Calculated properties

Calculations on Sc₂Ni₂Ga intermetallic (Immm, orthorhombic) with PET-OMat-S (machine-learned potential) yield a cell volume per atom of 16 Å³/atom. With BEEF-vdW, we obtain for SrAlO3 (Pm-3m) a density of states within about 0.4 eV of the Fermi energy of 0.766 states/eV per atom and a highest Γ-point phonon frequency of the simulation cell of 682.1 1/cm. With rVV10, we obtain for CuAgS₄O₁₀ (P1̄, triclinic) (on the lattice of CuAgSe4O10) (remark: without LO-TO splitting) an ω_max(Γ) of 1005 1/cm. Calculations on ZrV₂S₂Se₄ (C2, monoclinic) with rVV10 yield a lowest optical phonon frequency at Γ (imaginary shown as negative) of 82.30 1/cm. Calculations on LiHg2BSe4 (I-4) (+3% biaxial strain in the (001) plane) with r2SCAN meta-GGA yield a total energy per atom referenced to zero strain of 7.808 meV atom⁻¹ and an average in-plane stress (tensile positive) of 1.731 GPa. Calculations on Ti2Pt3 (C2/m) with r2SCAN meta-GGA yield a formation energy from the elements of -1.0 eV atom⁻¹. Calculations on Cs₂NaZnF₆ (cesium sodium zinc fluoride) (Fm3̄m, cubic) with OFR2 (remark: doubtful: the average over energy may be far from the value at the Fermi level itself, and can even change the other way) yield a density of states within about 0.2 eV of the Fermi energy of 0.906 states/eV per atom. Calculations on fluorite-type SnO₂ with rigid-ion Morse (force field) yield a ΔE (vs. Pnma phase) of 57.48 meV atom⁻¹. With DFT (PBEsol), we obtain for Cs2MgI2Br2 (I4/mmm) a static relative permittivity of 8. With SevenNet-l3i5 (machine-learned potential), we obtain for Mg₄Zn₃Ga intermetallic (P4/mmm, tetragonal) a lowest optical phonon frequency at Γ (imaginary shown as negative) of 54.24 1/cm. Calculations on LN-type ZnSnO₃ with r2SCAN+D3(BJ) yield a formation energy from the elements of -1.8 eV atom⁻¹. Calculations on LaLu₃S₈ (lanthanum lutetium sulfide) (P1, triclinic) with r2SCAN meta-GGA yield a formation energy from the elements of -2.0 eV atom⁻¹. Calculations on ordered HfS₀.₅Se₁.₅ (P1̄, triclinic) (on the lattice of Ti2SSe3) with rev-vdW-DF2 yield a density of states within about 0.4 eV of the Fermi energy of 0.142 states/eV per atom. Calculations on Cd₆Se₃Te₂S (P31m, trigonal) with r2SCAN meta-GGA yield an electron band mass of 0.10 m_e. With r2SCAN meta-GGA, we obtain for In₂GaAsBi₂ (Imm2, orthorhombic) (remark: without LO-TO splitting) an ω_max(Γ) of 209 1/cm. Calculations on ordered Al₀.₅In₀.₅Pt (Pmm2, orthorhombic) with SCAN yield a density of states within about 0.2 eV of the Fermi energy of 0.302 states/eV per atom and a Fermi velocity averaged over the Fermi surface of 8.513 10⁵ m/s. With r2SCAN+D3(BJ), we obtain for HfTeSe (C2/m) a lowest optical phonon frequency at Γ (imaginary shown as negative) of 57.04 1/cm. With rVV10, we obtain for Ge₂NiF₆ (P3̄, trigonal) a formation energy from the elements of -2.0 eV atom⁻¹. With r2SCAN meta-GGA, we obtain for AgTaWMo (Pmmm) a cell volume per atom of 16 Å³/atom. With DFT (PBEsol), we obtain for Ca4Pd4LiZn (C2/m) (remark: without LO-TO splitting) an ω_max(Γ) of 385 1/cm. With optB88-vdW, we obtain for MgSnO₃ (magnesium tin oxide) (Pnma, orthorhombic) a theoretical minimum direct energy gap of 2.284 eV. Calculations on MoRh intermetallic (P6̄m2, hexagonal) with OFR2 yield a cell volume per atom of 14 Å³/atom. With PET-OMat-S (machine-learned potential), we obtain for Ca₂Mg₃Pd₂ intermetallic (C2/m, monoclinic) (+1% biaxial strain in the (001) plane) a cell volume per atom of 23 Å³/atom. With r2SCAN meta-GGA, we obtain for CsCl-type TiRu (+4.5% shear strain between [001] and [110]) a mean distance to the closest neighbouring atom of 2.599 Å, a shortest Ti–neighbor distance in the first coordination shell of 2.599 Å and a longest Ti–neighbour distance in the first coordination sphere of 2.712 Å.